According to harmonic transition-state theory on RPBE//rev-vdW-DF2, the reaction Ru(CH3)Cp(CO)2* → Ru(CH3)(CO)2* + (Cp)* on Ru(0001) precovered with 10.1 O per nm² (surface cell area 1.59 nm²) (remark: DFT didn't follow the whole path; may be too fast, as any rise to the separated fragments isn't counted) has a log10 of the reaction probability per collision from the gas (300 °C, if the layer doesn't block it) of -31.0.

At the harmonic transition-state theory on r2SCAN+rVV10//rev-vdW-DF2 level, MoOCl4* → MoOCl3* + Cl* on Mo(321) already carrying 5.4 × 10¹⁴ Al adatoms/cm² (surface cell area 1.11 nm²) (remark: the same calculation in rev-vdW-DF2 missed its lab check on clean surfaces' barriers; may be too fast, as any rise to the separated fragments isn't counted) shows a log10 of the reaction probability per collision from the gas (300 °C) of 0.0.